DFT results

At the r²SCAN+rVV10 level, Y5Te5Se2 in C2/m, no. 12 shows a formation enthalpy of -1.80 eV per atom.